Fe4Sb4Se3S (No. 1); HSE; cell volume per atom: 17.2 Å3/atom
Cu4SiGeTe6 (Cm); HSEsol; cell volume per atom: 25.7 Å3/atom
Ti3RhCo8 (P2/m); GGA-PBEsol; cell volume per atom: 11.3 Å3/atom
TaMo2S6 (Cm); r2SCAN+D3(BJ); cell volume per atom: 18.2 Å3/atom